Calculated properties

r2SCAN meta-GGA gives SrLaAl (Pnma) a density of 4.25 g/cm³, an energy above competing phases of 71 meV/atom, a cohesive energy of 3.35 eV/atom and a states at Fermi level of 0.16 per eV per atom.